First-principles data

r2SCAN on r2SCAN+rVV10 geometries gives an O atom (bonded to H and C, and to Si of the surface) of intact adsorbed EtOH on (2×2) adatom and rest-atom reconstruction of bare Si(111) (adsorbed at an areal density of 0.65/nm²) (remark: the real surface's full reconstruction is left out) a ground-state QTAIM charge of O of -1.28 e, a q_Bader(O) with the core hole (hole charge included) of -1.03 e and a Bader electrons gained by the adsorbate upon core-hole creation (overestimates the charge transfer) of 0.25. r2SCAN gives hafnium-site strontium neighboring zirconium-site lanthanum in ordered Hf0.5Zr0.5O2 in No. 7 (defect with net charge -1 in the polar orthorhombic polymorph, (001) planes occupied alternately by hafnium and zirconium) a ⟨q_Bader⟩ over 3 O atoms at 4.1 Å from the defect centre of -1.33 e. r2SCAN on r2SCAN+rVV10 geometries predicts that an O atom (bonded to N, and to Zr of the surface) of intact adsorbed N2O on bare monoclinic ZrO2(-111) (coverage 0.75 per nm²) has a ground-state QTAIM charge of O of -0.43 e. r2SCAN predicts that a hydrogen interstitial neighboring silicon-site phosphorus in tetragonal HfSiO4 in No. 141 (charge 0, atom: O with 1 P at 1.63 Å and 2 Hf at 2.12 to 2.17 Å, 1.6 Å from the defect) has an O Bader charge q (ground state) of -1.41 e and a change in O Bader charge relative to the perfect crystal of 0.07 e. r2SCAN on r2SCAN+rVV10 geometries gives an O atom (bonded to C and Si; one of 2 alike) of intact adsorbed Si(OEt)4 on bare, unpassivated (001) surface of the monoclinic polymorph of HfO2 (adsorbed at an areal density of 0.95/nm²) (remark: the surface is metastable, as it has a lower form; partly dissociated, with a bond stretched by over 18%; at best metastable, as a reacted form is lower) a ground-state QTAIM charge of O of -1.39 e, a q_Bader(O) with the core hole (hole charge included) of -0.78 e, a Bader electrons gained by the adsorbate upon core-hole creation (overestimates the charge transfer) of 0.16 and a peak-to-peak variation of the initial-state oxygen 1s shift among like atoms of 0.06 eV. r2SCAN gives oxygen-site sulfur neighboring oxygen-site nitrogen in beta-Ga2O3 (defect charge +3, O site with CN = 3, host d(O–Ga) = 1.84–1.94 Å) a Bader charge of one O atom 2.0 Å from the defect center of -1.22 e, a ⟨q_Bader⟩ over 2 Ga atoms at 2.5 Å from the defect centre of 1.83 e, a Bader charge of one Ga atom 2.6 Å from the defect center of 1.92 e, a Bader charge of one O atom 2.7 Å from the defect center of -1.30 e, a Bader charge of one Ga atom 2.8 Å from the defect center of 1.98 e and a Bader charge of one Ga atom 3.2 Å from the defect center of 1.91 e. r2SCAN on r2SCAN+rVV10 geometries gives an O atom (bonded to Ga and As of the surface) of adsorbed atomic O on clean GaAs(110) slab (adsorbed at an areal density of 0.74/nm²) (remark: a bond of the surface opens) a ground-state QTAIM charge of O of -1.17 e, a q_Bader(O) with the core hole (hole charge included) of -0.73 e and a Bader electrons gained by the adsorbate upon core-hole creation (overestimates the charge transfer) of 0.57. r2SCAN on r2SCAN+rVV10 geometries predicts that an O atom (bonded to C; one of 7 alike) of intact adsorbed Co2(CO)8 on clean CoSi2(111) surface with Si–Co–Si trilayer termination (adsorbed at an areal density of 0.91/nm²) (remark: at best metastable, as a reacted form is lower) has a ground-state QTAIM charge of O of -1.14 e and a peak-to-peak variation of the initial-state oxygen 1s shift among like atoms of 0.21 eV.